Simulation summary

Formula; Symmetry; Method; Result; measured
Tl2PtHfS4; I4/mcm; PBE; "mh* along the heaviest direction 1.34 m_e; hole density-of-states effective mass 1.52 m_e; splitting between the top two valence bands at the VBM 0.57 eV; minimum VB1–VB2 splitting over states near the VBM 0.17 eV; electron–hole directional contrast 2.9; average effective mass of the heavier carrier 0.91 m_e"; -
Na3Cu3O2Te; R-3m; r²SCAN; E_form -0.68 eV per atom; -
InSb2S4Cl; C2/m; r2SCAN+rVV10 with independent particles and HSE06's gap, at long wavelengths; "static birefringence Δn (IPA) 0.207; long-wavelength refractive index (IPA) 3.05"; -
CaBiI; C2/m; r2SCAN+rVV10; E_form -1.08 eV per atom; -
TlVTeO5; Cc; DD-r2SCANH with spin-orbit coupling; smallest vertical gap relative to the band gap Eg, both from DD-r2SCANH 0.00 eV; -
Rb2Ni3Se4; Fmmm; r²SCAN; "volumetric mass density 4.90 g/cm³; decomposition energy (negative if stable) -53 meV atom⁻¹; cohesive energy 3.60 eV per atom"; -
α-MgCl2; R-3m; HSE06; calculated minimum direct band gap 6.89 eV; band gap = 9.2 eV
K2HgSiSe4; I-42m; r2SCAN+rVV10, fully quasi-harmonic; fully quasi-harmonic mean linear thermal expansivity at T = 300 K computed with r2SCAN 29.5 ppm/K; -
LiPdIn2; Fm-3m; phonons alone in r2SCAN, at 300 K; electronic mean free path ℓ at T = 300 K calculated with r²SCAN 13.6 nm; -
KTlCl2; P4/mmm; the Bethe-Salpeter equation (on r2SCAN's bands); "BSE binding energy of the lowest singlet exciton 0.360 eV; E(first bright exciton) − E(S1) 0.000 meV; total oscillator strength f_tot of the first bright exciton 1.27 per nm³; polarization-maximized oscillator strength of the lowest bright excitonic transition 1.9 per nm³"; -
Y2ONF; P-3m1; r2SCAN+rVV10; E_form -3.28 eV per atom; -
HfZrAsI2; P3m1; optB86b-vdW; "volumetric mass density 7.26 g/cm³; DOS(EF) 0.30 per eV per atom"; -